First-principles data

compound; system; theory; remark; E_rem, lowest value among the sites found, any ligands sourced from the surface [eV]
(10-10)-oriented wurtzite ZnO with 8.9 HF/nm² adsorbed on a previously adsorbate-free surface; removal of one surface atom as H2O(g), simulation cell with a 1.34 nm² cross-section parallel to the surface; HSE06//r²SCAN+rVV10; "not checked against measurements; a rebuilt layer, which a real surface needn't reach; an upper bound"; 0.72
Si(100)-(2×1), with one H on each dimer atom, after replacing 0.8 H per nm² by Br; removal of one surface atom as SiBr(g), 1.18 nm² cell; RPBE//r²SCAN+rVV10; "not checked against measurements; an upper bound"; 5.29
α-cristobalite SiO2(101) with 4.9 F per nm², after replacing 0.6 O per nm² by 2 F each; removal of one surface atom as SiF4(g), 1.63 nm² cell; RPBE//r²SCAN+rVV10; "not checked against measurements; an upper bound"; 3.82
Br-covered Au(100) at a coverage of 0.7 Br atoms/nm², starting from the clean surface; removal of one surface atom as Au(g), simulation cell with a 1.34 nm² cross-section parallel to the surface; RPBE//r²SCAN+rVV10; "not checked against measurements; an upper bound"; 2.66
a-Al2O3 with surface OH (rearranged structure) after OH → Br exchange at 5.4 sites/nm²; removal of one surface atom as AlBr3(g), simulation cell with a 1.11 nm² cross-section parallel to the surface; r²SCAN+rVV10; "not checked against measurements; a rebuilt layer, which a real surface needn't reach; an upper bound; one patch of a glass that a learned potential made"; 5.16
Si0.5Ge0.5(100)-(2×1) with one H per dimer atom, after Br substitution of 6.5 H per nm²; removal of one surface atom as GeBr(g), simulation cell with a 1.23 nm² cross-section parallel to the surface; rev-vdW-DF2//r²SCAN+rVV10; "not checked against measurements; an upper bound; one random arrangement of the alloy"; 4.43
initially bare NiAl(110), after adsorbing 1.1 Br per nm²; removal of one surface atom as Ni(g), 0.92 nm² cell; r²SCAN+rVV10; "not checked against measurements; an upper bound"; 5.49
initially clean TiN(100) after adsorption of 16.8 F atoms per nm²; removal of one surface atom as TiF(g), simulation cell with a 0.71 nm² cross-section parallel to the surface; rev-vdW-DF2//r²SCAN+rVV10; "not checked against measurements; a rebuilt layer, which a real surface needn't reach; an upper bound; the slab may be too thin"; 7.76
rearranged form of amorphous Si3N4 with F and NH, after replacing 2.6 N per nm² by 3 F each; removal of one surface atom as SiF4(g), simulation cell with a 1.16 nm² cross-section parallel to the surface; r²SCAN+rVV10; "not checked against measurements; a rebuilt layer, which a real surface needn't reach; an upper bound; one patch of a glass that a learned potential made"; 3.78
initially bare InP(110), after adsorbing 2.0 HCl per nm²; removal of one surface atom as InCl(g), 1.47 nm² cell; HSE06//r²SCAN+rVV10; "not checked against measurements; an upper bound"; 2.66
Cl-covered Ag(100) at a coverage of 9.0 Cl atoms/nm², starting from the clean surface; removal of one surface atom as AgCl(g), simulation cell with a 1.33 nm² cross-section parallel to the surface; rev-vdW-DF2//r²SCAN+rVV10; "not checked against measurements; a rebuilt layer, which a real surface needn't reach; an upper bound"; 2.13
rearranged form of bare β-Ga2O3(010), after adsorbing 7.3 HF per nm²; removal of one surface atom as GaF3(g), 1.37 nm² cell; RPBE//r²SCAN+rVV10; "not checked against measurements; a rebuilt layer, which a real surface needn't reach; an upper bound"; 2.13